Simulation summary

PBEsol ΔSCF on r²SCAN+rVV10 geometries predicts that an N atom (bonded to 2 C and Hf, and to Si of the surface) of intact adsorbed Hf(NEtMe)4 on dried a-SiO2 slab with a free OH coverage of 1.4 nm⁻² and strained Si exposed at the surface (surface concentration Γ = 0.69 nm⁻²) (remark: its lab check passed, but had no case like this; one small patch, and a learned potential made the glass; the surface is metastable, as it has a lower form; at best metastable, as a reacted form is lower) has a BE(N 1s) relative to E_vac of the surface prior to adsorption (single-line experimental calibration) of 404.91 eV.
rev-vdW-DF2 predicts that an ordered monolayer of the thiol C6HF5S (R-SH → RS* + H*, R = pentafluorophenyl, H* on a surface anion) on unmodified HfO2(-111) in the monoclinic phase (coverage 2.29 molecules nm⁻², 1 per surface cell) has a number of adsorbate–surface bonds averaged over the molecules of 3 per molecule, an average length of the bonds between the molecule's sulfur and surface hafnium of 2.76 Å and a F–Hf adsorption bond length (F of the molecule, Hf of the surface) of 2.73 Å.
rev-vdW-DF2 gives a 4-layer WSe2 slab with an AbA-CaC-AcA-CbC stacking sequence (stacking order: bottom → top, anions: uppercase) (remark: not checked against measurements) an out-of-plane distance between the interfacial atomic planes of layers 1 and 2 from the bottom of 3.185 Å, an out-of-plane distance between the interfacial atomic planes of layers 2 and 3 from the bottom of 3.177 Å and an out-of-plane distance between the interfacial atomic planes of layers 3 and 4 from the bottom of 3.185 Å.
DFT (r2SCAN) predicts that an O atom (bonded to 1 In, 1 Ga and 2 Zn; 3.09 Å from the defect) at an O vacancy holding two H (charge 0; as two H on metals; the missing O was bonded to 1 In, 1 Ga and 2 Zn; nearest metals Ga at 1.9 Å, Zn at 2.2 Å, In at 2.4 Å, Zn at 2.5 Å and Ga at 3.5 Å) in amorphous phase of InGaZnO4 (3 K/ps quench) (remark: such values missed their lab check; a learned potential made the glass) has a C_Q(¹⁷O) of 2.44 MHz and an electric field gradient asymmetry parameter of 0.69.
harmonic transition-state theory on RPBE//rev-vdW-DF2 predicts that the reaction MoHCp2* → MoH(Cp)* + (Cp)* on Mo(110) (remark: the saddle has no imaginary mode on a rigid slab) has a log₁₀ of the forward rate constant k_f (s⁻¹) at 200 °C of 11.1, a log₁₀ of the forward rate constant k_f (s⁻¹) at 300 °C of 11.5, a log₁₀ of the forward rate constant k_f (s⁻¹) at 400 °C of 11.7 and a log10 of the reverse reaction rate per site in s⁻¹ at unit coverages and 300 °C of 11.1.
DFT (r2SCAN) predicts that wurtzite ZnS containing 8.33 at.% magnesium relative to total cations (no applied stress, one SQS realization with cell contents Zn44Mg4S48) (remark: not checked against measurements) has an a lattice parameter of 3.824 Å and a cell length c of 6.267 Å.
RPBE//rev-vdW-DF2 gives CHCHCHCCHCH(ads) → CHCHCCH(ads) + C2H2(ads) on Ru(10-11) an activation energy (E_a) relative to the adsorbed reactant state of 0.62 eV.
ωB97X-D3(BJ) predicts that gaseous ReF5⁺ (doublet, cation of: rhenium pentafluoride) has a minimum center–ligand bond length r(Re–F) of 1.754 Å, a largest Re–F separation between centre and ligand of 1.815 Å, a F-Re-F bond angle (min.) of 89 degrees and a max. bond angle F-Re-F of 176 degrees.
PBE0-D3(BJ) on r²SCAN+rVV10 geometries gives one HCl molecule in amorphous SiC:H dielectric whose H atomic fraction is 42% (represented by Si40C44H60) (at the minimum-energy site of one simulation cell, centre 2.44 Å from the closest atom of the guest-free glass, closest contact H···H = 1.39 Å) (remark: not checked against measurements; the glass is a bond-switching model; for the intact gas, which may also react with the glass) an E_sol (vs. free gas, < 0 if bound) of -0.31 eV.
HSE06-D3(BJ)//r²SCAN+rVV10 gives the reaction SiH3CH3(g) → SiH2CH3* + H* (dissociative adsorption) at the two atoms of one dimer (bare Si and bare Si) on clean Si(001)-2×1 with −1.5% in-plane biaxial strain (2.29 nm² simulation cell) (remark: r2SCAN+rVV10 missed its lab check on barriers) a forward reaction barrier from the adsorbed state of 0.33 eV, a transition state energy with respect to the isolated reactants of -0.37 eV and a reverse barrier of 2.04 eV.
optB88-vdW//rev-vdW-DF2 gives the reaction CH3CH2NHCH3* → CH3CHNHCH3* + H* on Ir(111) (remark: not checked against measurements) a ΔE of reaction with adsorbates at infinite separation of -0.29 eV.
hybrid DFT (HSE06) predicts that vacant O site near the boundary between non-crystalline HfO2 and non-crystalline Al2O3 (at a depth of 1.9 Å in amorphous Al2O3 from interface 2, with 3 Al and 1 Hf nearest neighbors) (remark: one site in one model; shallow levels aren't counted; a nearby site is lower; a lower state of another sort isn't counted; a lower structure may be missing) has a lowest-formation-energy charge state with the Fermi level at the valence band edge of amorphous HfO2 of 2 e and a thermodynamically stable charge state for E_F at the a-HfO2 CBM of 0.00 e.
r²SCAN+rVV10 gives the reaction Ti* + MoF6(g) → [1 Mo in Ti's place, with 2 F adsorbed]* + TiF4(g) at a top Ti atom (originally bonded to 5 O) on pristine anatase TiO2(101) (in-plane supercell area: 1.55 nm2) (remark: not checked against measurements) a ΔE of the conversion reaction of -2.00 eV.
r²SCAN + Boltzmann transport with a constant mean free path predicts that LaAl4 in I4/mmm, no. 139 (relaxed using the r2SCAN functional) (remark: this method missed its lab check) has an ordinary Hall coefficient R_0 at 295 K in a weak field parallel to a (negative for electron-like carriers) of 2.04 ×10⁻¹⁰ m³/C, a low-field ordinary Hall coefficient R_H at 295 K for B ∥ c of 4.18 ×10⁻¹⁰ m³/C and an orientationally averaged weak-field ordinary Hall coefficient at 295 K of 2.76 ×10⁻¹⁰ m³/C.
B2GP-PLYP-D3(BJ)//ωB97X-D3(BJ) predicts that the appearance of H⁺ from gaseous AlH3(C2H4) under electron impact (co-products: AlH2(C2H4) + 2 e⁻) (remark: not checked against measurements) has an E_th (thermochemical, 0 K) of 16.37 eV.
optB88-vdW//r²SCAN+rVV10 predicts that the reaction O-H* + MoO2Cl2 → O-MoO2Cl* + HCl at a full inhibitor layer of methanesulfonic acid (bound by MeSO3H + OH* → CH3SO3* + H2O; 3.6 per nm²) on amorphous Al2O3 with 7.2 OH per nm² (1.11 nm² cell) (remark: not checked against measurements; one patch of a glass that a learned potential made; the slab has a lower form) has a TS energy relative to separated reactants of 0.98 eV, a transition-state energy relative to the adsorbed state of 1.91 eV, a reaction energy before product desorption, relative to the separated reactants of 0.16 eV and a reaction energy including product desorption, relative to the separated reactants of 0.38 eV.
HSE06 (relaxed in HSE06) predicts that V_O defect in amorphous In-Ga-Zn oxide, In/Ga/Zn = 1/1/2 (162-atom cell, configuration 7) (remark: a learned potential made the glass; not checked against measurements; corrected for the glass's own relaxation) has a long-range migration enthalpy E_m from the ground-state site, q = +2 of 1.48 eV.
r²SCAN + spin-orbit coupling + Boltzmann transport with a constant mean free path predicts that B2 ScAu (relaxed using the r2SCAN functional) (remark: the same calculation in r2SCAN missed its lab check; the lattice has imaginary phonons at 295 K in one or more functionals) has a n_H(295 K) from the magnitude of the mean Hall coefficient of 12.1 ×10²² cm⁻³ and a Hall-effect mobility at 295 K per nm of carrier mean free path of 0.505 cm2/V·s.
rev-vdW-DF2 gives CH3CH2CH2C* dissociation to CH3CH2CHC* + H* on the NiAl(110) surface exposing both Al and Ni (remark: not checked against measurements) a ΔE of reaction with adsorbates at infinite separation of 0.13 eV.
RPBE//rev-vdW-DF2 predicts that Cl abstraction from SiCl3N(C(CH3)(NCH3))(CH3)* by the Si-terminated NiSi2(111) surface to give SiCl2N(C(CH3)(NCH3))(CH3)* and Cl* (remark: not checked against measurements; a lower, chelated state may have been missed) has a ΔE of reaction with adsorbates at infinite separation of -1.11 eV.
r²SCAN+rVV10//rev-vdW-DF2 gives an adlayer of atomic P on Al-terminated θ-CuAl2(001) (1.46 nm² cell) (remark: not checked against measurements; lies above a mixture of thinner and denser layers in rev-vdW-DF2) a mean energy of formation per adsorbate from PH3(g) and H2(g) at 2.7 per nm² of -1.50 eV.
ωB97M-V/SMD//B3LYP-D4 gives the reaction NH3 + Si(OH)4 → Si(OH)3(NH2) + H2O in aqueous solution (in pure water, 1 M undissociated molecules, continuum solvation only) (remark: checked against only a few measurements) a reaction Gibbs energy Δ_rG at 25 °C of 44.4 kJ/mol and an electronic energy change of the reaction of 36.4 kJ/mol.
PBEsol ΔSCF on HSE06 geometries predicts that a Hf atom (bonded to 5 O at 1.93 to 2.25 Å; 2.4 Å from the defect's centre; 0.5 Å into the amorphous HfO2 from the interface) at an O vacancy with added 2 H (charge +4; 1.2 Å into the amorphous InGaZn4O7 from the interface) in a stack of HfO2 on InGaZn4O7 (both amorphous) (remark: atoms' shifts narrowly missed their lab check; one small model of the interface; includes a wider rearrangement of the stack; the passivant doesn't stay bonded at the defect; the frozen core made Hf's shifts 21% too large in test molecules) has a Hf 4f BE shift (reference: mean peak position inside the amorphous HfO2, defect absent) of 0.65 eV, a Hf 4f initial-state shift with respect to the average binding energy in the interior of the amorphous HfO2 without the defect of 0.69 eV and a core-hole screening part of the hafnium 4f XPS peak shift from the mean position inside the defect-free amorphous HfO2 layer of -0.04 eV.
DD-RSH-CAM gives the N_O defect in wurtzite beryllia in P63mc, no. 186 (remark: an unsure finite-size correction; the carriers may be the host's own; a charge may not be stable; the host's gap may be too wide; this method missed its lab check) a (5+/4+) CTL above the VBM of 1.16 eV and a (5+/4+) CTL below the CBM of 10.52 eV.